Computed values

[PBEsol+D3] MgZn2N2 (P-3m1, #164) (remark: doubtful: it includes the strain energy of another functional's geometry): formation enthalpy = -0.50 eV atom⁻¹
[r2SCAN+SOC] Ta3Mo (P2_1/m, #11) (remark: doubtful: it includes the strain energy of another functional's geometry): formation enthalpy = -0.12 eV atom⁻¹
[OFR2] La3InGa (Fmmm, #69) (remark: doubtful: it includes the strain energy of another functional's geometry): formation enthalpy = -0.52 eV atom⁻¹
[r2SCAN+SOC] SrCa5Zn6 (Cmmm, #65) (remark: doubtful: it includes the strain energy of another functional's geometry): formation enthalpy = -0.21 eV atom⁻¹
[r2SCAN+SOC] MoPd2Ge3 (Pmc2_1, #26) (remark: doubtful: it includes the strain energy of another functional's geometry): formation enthalpy = -0.32 eV atom⁻¹
[r2SCAN+rVV10] LaFe2PN (Cmcm, #63): formation enthalpy = -0.73 eV atom⁻¹
[DFT (LDA)] Bi4MoWO12 (C2, #5) (remark: doubtful: it includes the strain energy of another functional's geometry): formation enthalpy = -1.99 eV atom⁻¹
[DFT-r2SCAN] ZrTiCoPd (P4mm, #99): formation enthalpy = -0.42 eV atom⁻¹
[DFT-PBEsol] W5Ag (Cmmm): formation enthalpy = 0.45 eV atom⁻¹
[DFT-PBEsol] Rh5Zn4Si (P4/mmm, #123): formation enthalpy = -0.53 eV atom⁻¹
[DFT-r2SCAN] Sr2Ni4SiGe (P21/m): formation enthalpy = -0.48 eV atom⁻¹
[DFT-PBEsol] In5P3S3 (Pmm2, #25): formation enthalpy = -0.34 eV atom⁻¹